Simulation summary

PET-OMat-S (machine-learned potential) gives Mo3Ni2 (C2/m) (remark: without LO-TO splitting) a highest optical phonon frequency at Γ of 262 cm-1.
HSE06 hybrid DFT gives SnSrCl6 (Fm-3m, #225) (remark: without LO-TO splitting) a highest optical phonon frequency at Γ of 335 cm-1.